Computed values

Within PBE, ferroelectric LiO3Ta in R3c (-2.4% biaxial strain parallel to (0001)) is found to have a wavenumber of the lowest-lying optical phonon at the Brillouin zone centre (negative if imaginary) of 142.7 cm^-1, a mean high-frequency relative permittivity of 5.084, a n_avg (long-wavelength limit, mean over directions) of 2.255 and a birefringence (ne − no) of 0.055. Experiment gives unstrained LiO3Ta (R3c) an electronic permittivity of 4.75 (single crystal, at 500 nm, along c, square of index near 500 nm, not long-wavelength limit), a refractive index of 2.18 (at 633 nm, zero field) and a size of the birefringence of 0.006 (single crystal, at 589 nm).
LiMg6InO8 in P4/mmm was studied in mBJ, where its calculated E_gap equals 3.90 eV.